Computed values

dissociation of adsorbed H$_2$O$_2$ into adsorbed OOH and H on Mo(110) at an EtCp precoverage of 2.3 nm⁻², lateral cell area: 1.75 nm² by r²SCAN+rVV10//rev-vdW-DF2 (remark: the same calculation in rev-vdW-DF2 missed its lab check on clean surfaces' barriers; any barrier to entering the layer is left out; only an estimate, as no saddle converged; the top lies below the separated reactants or products) → E$_{TS}$ relative to the gas-phase reactant -0.71 eV
Ir(CH$_2$CHCH$_2$)(CO)$_3$* → Ir(CH$_2$CCH$_2$)(CO)$_3$* + H* on Ir(211) precovered with 5.5 H/nm², lateral cell area: 1.82 nm² by RPBE//rev-vdW-DF2 → E$_{TS}$ relative to the gas-phase reactant -0.42 eV, transition-state destabilization relative to the clean surface, both energies referenced to the gas (positive = less stable) 1.25 eV
CH$_3$CH$_2$OH(ads) → CH$_2$CH$_2$OH(ads) + H(ads) on Ru(0001) at a PF$_3$ precoverage of 2.9 nm⁻², lateral cell area: 1.02 nm² by r²SCAN+rVV10//rev-vdW-DF2 (remark: the same calculation in rev-vdW-DF2 missed its lab check on clean surfaces' barriers; any barrier to entering the layer is left out) → E$_{TS}$ relative to the gas-phase reactant -0.62 eV
formation of Rh(CO)$_2$* and CH$_2$CHCH$_2$* from Rh(CH$_2$CHCH$_2$)(CO)$_2$* on rhodium (111) precovered with NH at an areal density of 6.0 × 10¹⁴ cm⁻², lateral cell area: 1.01 nm² by optB88-vdW//rev-vdW-DF2 (remark: the same calculation in rev-vdW-DF2 missed its lab check on clean surfaces' barriers; the barrier may be too high, as the path starts above the reactants' lowest state; the layer rearranges into a higher form than its reference, and a lower one may exist; DFT didn't follow the whole path) → E$_{TS}$ relative to the gas-phase reactant -1.06 eV, transition-state destabilization relative to the clean surface, both energies referenced to the gas (positive = less stable) 1.58 eV